Simulation summary

According to AM05, ZnPbTe₂ [R-3m] (remark: doubtful: it includes the strain energy of another functional's geometry) has a heat of formation of -0.22 eV/atom. At the DFT-PBEsol level, GaNi₆Mn [P4/mmm] (uniaxial [001] strain of -2.4%, laterally clamped) shows a DOS within ~0.2 eV of EF of 0.970 states/eV per atom, a degree of spin polarisation around EF of -11.04 %, a maximum site-projected spin moment of 2.959 μ_B, a MCA energy (positive for easy-axis anisotropy) of -0.014 meV per atom, a MCA energy density (+ easy axis, − easy plane) of -0.218 MJ/m³ and an orbital moment of the most magnetic element of 0.013 μ_B.